DFT results

Formula; Space group; System; Functional; Remark; Result; experiment
MnGaF6; R-3; -; SCAN+rVV10; -; magnetic moment per atom 0.50 μB per atom; -
ZrNb2N; No. 129; -; r2SCAN meta-GGA; doubtful: the average over energy may be far from the value at the Fermi level itself, and can even change the other way; DOS near EF (about ±0.2 eV) 0.680 states/eV per atom; -
CdAs2; I4122; -; HSE06 hybrid DFT; -; atomic volume 25.5 Å^3/atom; -
Ca6AgAuIn4; I4/mmm; -; PET-OMat-S (machine-learned potential); doubtful: it relaxed to a cell whose proportions differ from the given one's by over 8%; softest optical mode frequency at q = 0 (negative if unstable) 39.74 cm-1; -
LaLu2Zn; P4mm; -; GGA-PBEsol; -; ρ(300 K) 57.7 μΩ-cm; -
AuSn2; No. 58; ε_biax = +4.5% in the (010) plane; rev-vdW-DF2; doubtful: it relaxed to a cell whose proportions differ from the given one's by over 8%; softest optical mode frequency at q = 0 (negative if unstable) 40.82 cm-1; -
WCu2Ni; No. 123; -; GGA-PBEsol; -; elastic stiffness c44 69.41 GPa; -
In4Ga2P3As3; No. 156; at 2 GPa; HSE06 hybrid DFT; -; change in cell volume -2.765 %; -
Ag2CdSiS3Te; No. 8; -; GGA-PBEsol; doubtful; total (electronic + ionic) dielectric constant 11.2; -
Li2TlAsS4; No. 121; -; DFT-LDA; -; atomic volume 20.8 Å^3/atom; -
RbHg2InSe4; No. 23; -; RS-DDH; -; calculated band gap Eg 2.60 eV; -
Na3TiF7; No. 160; -; r2SCAN meta-GGA; -; atomic volume 12.7 Å^3/atom; -
Pd7Zn; No. 225; constrained to the Au7Zn lattice; r2SCAN meta-GGA; -; ρ(300 K) 25.5 μΩ-cm; -
Ba2CaMgN8; No. 5; -; GGA-PBEsol; -; bulk modulus B 44 GPa; -
ScAlTa2O8; Imm2; -; HSE06 hybrid DFT; -; ΔEf -3.14 eV/atom; -
TaNbCu3In3; P4mm; -; MS-PBEl; -; atomic volume 17.0 Å^3/atom; -
rhombohedral LaGaO3; No. 167; -; SCAN; -; calculated smallest direct gap 4.427 eV; LaGaO3 (orthorhombic perovskite, Pnma): band gap = 4.4 eV
NiAuIn4; No. 123; -; HSE06 hybrid DFT; -; ΔEf -0.23 eV/atom; -
WMoGa; No. 107; -; HSE06 hybrid DFT; -; "DOS near EF (about ±0.2 eV) 0.606 states/eV per atom; average electron speed at the Fermi level 4.880 10⁵ m/s; Voigt–Reuss–Hill shear modulus 102.7 GPa; Hill Young's modulus EH 267.8 GPa; elastic stiffness c11 367.1 GPa; elastic stiffness c12 172.0 GPa"; -
Sc4Ru3Ir; No. 229; -; LDA (VWN); doubtful: it includes the strain energy of another functional's geometry; E_mix (ref. ScIr and ScRu, both Pm-3m) -25.80 meV atom⁻¹; -
RbMoSO6; No. 149; -; GGA-PBEsol; doubtful; "Voigt–Reuss–Hill shear modulus 26.64 GPa; Hill Young's modulus EH 70.58 GPa; elastic stiffness c11 200.3 GPa; elastic stiffness c12 124.7 GPa; elastic stiffness c13 17.31 GPa; elastic stiffness c33 56.33 GPa"; -
ordered Ga0.5Al0.5N; No. 166; [0001], [1-100] shear strain component = +4.5%; TASK; -; calculated smallest direct gap 4.092 eV; -
ordered V2BSn0.5Ge0.5; No. 187; -; r2SCAN meta-GGA; -; atomic volume 13.1 Å^3/atom; -
Pb2GeSeTe2; No. 44; -; GGA-PBEsol; -; average electron effective mass 0.12 m_e; -